{"formula": "Pb3Mg2S3Se2", "sg": "Imm2", "case": "under 2 GPa pressure", "xc": "HSE06", "longest distance from Se to its first shell of neighbours [Å]": 2.959, "change in volume [%]": -3.292}
{"formula": "C16H10CdN4O2", "sg": "P-1", "xc": "LDA", "hole mass (harmonic mean over directions) [m_e]": 2.520}
{"formula": "palmierite-type Mo2PbK2O8", "case": "lattice fixed to that of Tl2PbMo2O8", "xc": "PBEsol", "remark": "doubtful", "mean electron mass [electron masses]": 1.55}
{"formula": "C28H24N2O4S4", "sg": "P-1", "xc": "PBEsol+D3(BJ)", "computed band gap [eV]": 1.14}